monoclinic hafnium dioxide, complex of Hf-site Ca and Hf-site Sn (Ca_Hf–Sn_Hf) by r²SCAN (remark: the host may rearrange around Ca_Hf–Sn_Hf(0)) => metastable acceptor ionization energy (1-/0) 0.55 eV
monoclinic ZrO2 in P21/c, Zr vacancy by r²SCAN (remark: v_Zr can rearrange into a lower defect) => metastable charge-state transition level (3-/2-) referenced to the VBM 1.39 eV, metastable charge-state transition level (4-/3-) referenced to the VBM 1.05 eV
α-quartz SiO2 in P3221, S on O's site next to interstitial Cu by HSE => metastable charge-state transition level (0/1+) referenced to the VBM 6.35 eV, metastable donor ionization energy (0/1+) 1.43 eV
beta-Ga2O3 in C2/m, interstitial O next to interstitial O by r²SCAN (remark: O_i–O_i(-4) may not be converged) => metastable charge-state transition level (4-/3-) referenced to the VBM 2.60 eV
w-aluminum nitride, complex of Al-site Zr and a H interstitial (Zr_Al–H_i) by r²SCAN => metastable charge-state transition level (1+/2+) referenced to the VBM 2.75 eV, metastable charge-state transition level (0/1+) referenced to the VBM 0.85 eV
HZO in Pc, complex of Hf-site Ga and Zr-site La (Ga_Hf–La_Zr), ordered alloy by r²SCAN => metastable charge-state transition level (2-/1-) referenced to the VBM 0.62 eV, metastable charge-state transition level (3-/2-) referenced to the VBM 4.70 eV
hexagonal La2O3 in P-3m1, Al on La's site next to a vacancy of La by HSE (remark: the host may rearrange around Al_La–v_La(-1); Al_La–v_La can rearrange into a lower defect) => metastable charge-state transition level (2-/1-) referenced to the VBM 2.08 eV, metastable charge-state transition level (2-/1-) under the CBM 3.22 eV
wurtzite gallium(III) nitride, complex of Ga-site Mg and N-site P (Mg_Ga–P_N) by HSE (remark: Mg_Ga–P_N can rearrange into a lower defect) => metastable charge-state transition level (1+/2+) referenced to the VBM 0.46 eV, metastable charge-state transition level (1+/2+) under the CBM 2.74 eV, metastable charge-state transition level (0/1+) referenced to the VBM 0.15 eV, metastable donor ionization energy (0/1+) 3.05 eV
α-aluminium oxide, complex of Al-site Mg and Al-site Si (Mg_Al–Si_Al) by r²SCAN => metastable acceptor ionization energy (1-/0) 7.16 eV, metastable charge-state transition level (2-/1-) referenced to the VBM 6.02 eV
InGaZnO4 in P2/m, Al on Zn's site next to a vacancy of Zn, an ordered alloy by r²SCAN => metastable charge-state transition level (0/1+) referenced to the VBM -0.33 eV, metastable acceptor ionization energy (1-/0) 0.12 eV